{"compound": "c-In₂O₃", "system": "P_O center, charge state +1, C1 symmetry", "method": "r²SCAN", "bond length P-O (at the defect) [Å]": 1.696, "net spin moment [μB]": 0}